## β-Si3N4(0001) with NH2 and NH coverages of 6.0 and 6.0 nm⁻², etch step (*N)2SiF2 + COF2(g) → (*N)SiF3 + *N(COF) (COF2 breaking the Si-N back bond; once the site has reacted with 1 HF; the site also has a dative bond to *NH2), 1.50 nm² slab model
r2SCAN+rVV10 results
remark: not checked against measurements; other bonds change too
relative energy of the product at the best site found (separated reactants as zero): -0.95 eV

## aqueous [Co(NO3)(H2O)5]⁺, octahedral, quartet, ligand bound by 1 O; ligand, in any protonation state: nitrate
B3LYP-D4/C-PCM with no outer waters results
d(O–H) of the most positively charged hydrogen: 0.971 angstrom
zero point energy E_ZP: 364.2 kJ/mol
Co coordination number: 6

## the reaction CNH2* → NH2* + C* on Si-terminated hexagonal MoSi2(10-11)
harmonic transition-state theory on optB88-vdW//rev-vdW-DF2 results
remark: the same calculation in rev-vdW-DF2 missed its lab check on barriers
log10 k_fwd (s⁻¹) at 200 °C: -0.7
log10 k_fwd (s⁻¹) at 300 °C: 1.6
log10 k_fwd (s⁻¹) at 400 °C: 3.2
base-10 logarithm of the per-site reverse rate constant in s⁻¹ at 300 °C and unit coverages: -6.8

## alpha-aluminum(III) oxide, Os_Al defect, spin magnetic moments of 2 and 3 μB in charge states +3 and +2, respectively
DFT-r2SCAN results
remark: one charge would lose its carrier to a band
ΔQ (+3/+2): 0.98 amu^½ Å
largest single-atom relaxation between charge states +3 and +2: 0.08 angstrom

## α-quartz silicon(IV) oxide (space group P3_221, trigonal), C_Si defect, charge 0, C2 symmetry, local vibrational mode: the highest of 6, in a phonon gap
PBEsol at r2SCAN's lattice results
remark: its lab check passed, but had no case like this
harmonic vibrational wavenumber: 1013 cm-1

## FeI2⁻ formation by electron attachment to gas-phase FeI3 with loss of a neutral iodine atom
CCSD(T)//ωB97X-D3(BJ) results
remark: not checked against measurements; some of this molecule's thresholds have a large triples correction
0 K thermochemical threshold energy: -0.94 eV

## nickel (100) surface, bare before adsorption, with 16.7 × 10¹⁴ H atoms/cm² adsorbed, reaction 1/2 H2(g) → H(surface), A = 0.96 nm² per surface cell
r2SCAN+rVV10 results
remark: this method missed its lab check
average reaction energy from zero to this coverage: -0.61 eV
coverage-averaged reaction energy, 12.5 nm⁻² → this coverage: -0.59 eV

## aluminum (111) surface, bare before adsorption, with 4.8 × 10¹⁴ F atoms/cm² adsorbed, A = 0.83 nm² per surface cell
r2SCAN+rVV10 results
remark: a rebuilt layer, which a real surface needn't reach
avg. Bader charge of added F (bonded to 2 Al, ≥1 of them > 0.6 Å above it): -0.95 e
mean bond length d_F–Al of an added F atom bound to 2 Al with at least one of them over 0.6 Å higher than itself: 1.869 angstrom

## reaction Ru(C2H5)Cp(CO)2* + H* → RuCp(CO)2* + C2H6* on Ru(0001)
rev-vdW-DF2 results
remark: this method missed its lab check
reaction barrier referenced to the separately adsorbed reactants: 1.18 eV

## cyclo[CH2CH2CH2CH2CH2] on Al-terminated θ-CuAl2(001)
detailed balance with unit sticking on rev-vdW-DF2 results
remark: this method missed its lab check on binding energies
log₁₀ of the desorption rate coefficient in s⁻¹ at 200 °C: 11.6
log₁₀ of the desorption rate coefficient in s⁻¹ at 300 °C: 12.2
log₁₀ of the desorption rate coefficient in s⁻¹ at 400 °C: 12.6

## self-trapped holes (a peroxide at charge +2) in amorphous In-Ga-Zn oxide (In:Ga:Zn = 2:1:3), charge +2, as a peroxide ion, with O bonded to Ga at 2.11 Å, In at 2.26 Å, Zn at 2.49 Å, and O bonded to Zn at 2.08 Å, In at 2.24 Å
DFT-r2SCAN results
remark: a learned potential made the glass; the holes would rather be in the valence band
oxygen–oxygen bond length: 1.504 angstrom
highest harmonic LVM wavenumber of the defect in a rigid host: 808 cm-1
average net Bader charge on that O: -0.71 e

## the Σ9 (114)[1-10] symmetric tilt grain boundary in CsCl-type NiAl
r2SCAN + Landauer transport results
remark: this method missed its lab check on pure metals' clean boundaries
Sharvin-corrected specific resistance: 0.509 fΩ m²
⟨R⟩, average electron reflection probability: 33.8 %
G/A (Landauer): 0.6637 ×10¹⁵ S/m²